{"formula": "SrAl2PbO6", "sg": "R32, No. 155", "xc": "SevenNet-l3i5 (machine-learned potential)", "formation energy [eV/atom]": -2.28}
{"formula": "AuInSTe", "sg": "R3m, No. 160", "xc": "DFT (PBEsol)", "formation energy [eV/atom]": -0.17}
{"formula": "CuInSnTe4", "sg": "I-4, No. 82", "xc": "r2SCAN meta-GGA", "formation energy [eV/atom]": -0.29}
{"formula": "MnCoPdAu6", "sg": "Cm, No. 8", "xc": "DFT-LDA", "remark": "doubtful: it includes the strain energy of another functional's geometry", "formation energy [eV/atom]": 0.12}
{"formula": "Zr3TaCr8", "sg": "R3m, No. 160", "xc": "HSE06 hybrid DFT", "formation energy [eV/atom]": 0.71}
{"formula": "B5P2BiSb2", "sg": "R3m", "xc": "SevenNet-0 (machine-learned potential)", "formation energy [eV/atom]": 0.26}
{"formula": "Na2YAsO4", "sg": "P2/m, No. 10", "xc": "LAK", "remark": "doubtful: it includes the strain energy of another functional's geometry", "formation energy [eV/atom]": -2.15}
{"formula": "Ca2LaNbO6", "sg": "P21/c", "xc": "DFT (PBEsol)", "formation energy [eV/atom]": -3.15}
{"formula": "Sr2IrO4", "sg": "I4/mmm, No. 139", "xc": "MACE-MPA-0 (machine-learned potential)", "formation energy [eV/atom]": -2.08}
{"formula": "BiAlBr6", "sg": "R-3, No. 148", "xc": "RPA@r2SCAN", "formation energy [eV/atom]": -1.08}
{"formula": "Au2Sn3", "sg": "P6_3/mmc, No. 194", "xc": "PET-OMat-S (machine-learned potential)", "formation energy [eV/atom]": -0.17}
{"formula": "BaPdIrSi2", "sg": "I-4m2, No. 119", "xc": "SCAN+rVV10", "formation energy [eV/atom]": -0.76}
{"formula": "Mg4PdHg2", "sg": "R-3m, No. 166", "xc": "WC", "remark": "doubtful: it includes the strain energy of another functional's geometry", "formation energy [eV/atom]": -0.39}
{"formula": "K2NbBr4I2", "sg": "I4/mmm, No. 139", "xc": "r2SCAN meta-GGA", "formation energy [eV/atom]": -1.45}
{"formula": "IrAgCu2Co4", "sg": "P3m1, No. 156", "xc": "mBEEF", "remark": "doubtful: it includes the strain energy of another functional's geometry", "formation energy [eV/atom]": 0.24}
{"formula": "Zr2CrAg", "sg": "P4/mmm", "xc": "r2SCAN meta-GGA", "formation energy [eV/atom]": 0.11}
{"formula": "ZrNb3Pt8", "sg": "Immm", "xc": "vdW-DF", "remark": "doubtful: it includes the strain energy of another functional's geometry", "formation energy [eV/atom]": -0.77}
{"formula": "Ta4AlGa", "sg": "Cmmm, No. 65", "xc": "OFR2", "formation energy [eV/atom]": -0.13}
{"formula": "Cu2MgI4", "sg": "Cmmm, No. 65", "xc": "optB88-vdW", "remark": "doubtful: it includes the strain energy of another functional's geometry", "formation energy [eV/atom]": -0.73}
{"formula": "Nb2AgCo3", "sg": "R-3m, No. 166", "xc": "mBEEF", "remark": "doubtful: it includes the strain energy of another functional's geometry", "formation energy [eV/atom]": 0.27}
{"formula": "GaAl4P5", "sg": "I-4m2, No. 119", "xc": "r2SCAN meta-GGA", "formation energy [eV/atom]": -0.70}
{"formula": "La2SnBr2", "sg": "R-3m, No. 166", "xc": "optB88-vdW", "formation energy [eV/atom]": -1.65}
{"formula": "In5AlN3P3", "sg": "P3m1", "xc": "DFT (PBEsol)", "formation energy [eV/atom]": -0.09}
{"formula": "HfTaSi4C6", "sg": "Cm, No. 8", "xc": "SG4", "formation energy [eV/atom]": 0.01}